{"formula": "Rh4 V1", "sg": "I4/m", "xc": "r2SCAN", "E_f [eV/atom]": -0.3}
{"formula": "Ni1 Pt3", "sg": "R-3m", "xc": "r2SCAN", "remark": "doubtful: the result may have an error that comes from the set-up or the analysis", "highest Γ-point phonon frequency of the simulation cell [1/cm]": 206.2}
{"formula": "BeZnPbTe3", "sg": "Cc", "xc": "PBEsol", "hole eff. mass (directional harmonic avg.) [m_0]": 0.494, "Hill shear modulus [GPa]": 11.96, "VRH Young's modulus [GPa]": 32.15, "Hill-averaged Poisson ratio": 0.344, "vL (polycrystal) [km s⁻¹]": 2.820}
{"formula": "lanthanum bromide", "sg": "Cmcm", "xc": "r²SCAN+D3(BJ)", "E_f [eV/atom]": -2.5, "experiment": "LaBr3 (P63/m): formation enthalpy -208 kcal/mol (298 K)"}